crystal  system  functional  remark  result
N on O's site in amorphous In-Ga-Zn oxide (In:Ga:Zn = 1:2:1)  at an O site originally bonded to Ga at 1.84 Å, Zn at 1.92 Å, In at 2.10 Å, Fermi level at the conduction band minimum, against ½N2 and ½O2  DFT (r2SCAN)  a learned potential made the glass; not checked against measurements, and a related check on crystals missed; one site in one model; includes a lasting rearrangement of the glass  formation energy (charge -1) 4.18 eV
H-terminated 4H-SiC(11-20) (apart from the reaction site)  band of the Si-H stretch of SiH bonded to three C (the higher in wavenumber of 2 such; 2 modes per cell) at the reacting site before the step SiH4(g) → SiH3* + H* (at two bonded surface atoms (bare Si and bare C)), cell area 1.1 nm²  rev-vdW-DF2  -  mean length of the stretching bonds 1.497 Å
B3-type Al0.67Sc0.33N with In at 4.17% cation-site occupancy  zero pressure, one Al30Sc16In2N48 SQS  DFT (r2SCAN)  not checked against measurements  lattice constant a 4.562 Å
HfCl4 adsorbed on a free monolayer of WS2  coverage 0.72 per nm², intact  r2SCAN+rVV10  not checked against measurements  adsorption energy (negative if bound) -0.44 eV
an O vacancy in a stack of orthorhombic Hf0.5Zr0.5O2 between W(001) electrodes  9.0 Å from the electrode's outer plane at interface 2, in the orthorhombic Hf0.5Zr0.5O2, at a site bonded to 1 Hf + 2 Zr, 7.5×10¹³ per cm²  LAK  one site in one model; another charge is nearly as low  charge state at the electrode's Fermi level 2 e; number of Bader electrons that the electrode gains from the defect 0.44
interstitial H in a stack of monoclinic ZrO2(010) between TiN(001) electrodes with 5.5 more O per nm²  3.3 Å inside the electrode from interface 1, 9.2×10¹³ per cm²  DFT (PBEsol)  one site in one model; only metastable here  Bader charge of the H atom -0.35 e
O2 interstitial in amorphous Ga-Zn oxide with a cation ratio of Ga:Zn = 1:5  void-adjacent site, q = 0 geometry: triplet O2, no metal bond on one O, d(O–Zn) = 2.47 Å for the other, EF = E_CBM, referenced to gas-phase O2  DD-PBE0  a learned potential made the glass; not checked against measurements, and a related check on crystals missed; without dispersion; one site in one model; includes a lasting rearrangement of the glass  formation energy (charge -2) -1.79 eV
free pair of neutral chromium and rhenium atoms  lowest of the calculated electronic states  scalar-relativistic r2SCAN  -  energy of the next electron configuration found above the lowest (0.3 Å apart) 0.75 eV; energy of the next electron configuration found above the lowest (0.4 Å apart) 0.08 eV; energy of the next electron configuration found above the lowest (0.45 Å apart) 0.06 eV; energy of the next electron configuration found above the lowest (0.5 Å apart) 0.11 eV; energy of the next electron configuration found above the lowest (0.6 Å apart) 0.34 eV; energy of the next electron configuration found above the lowest (0.7 Å apart) 0.22 eV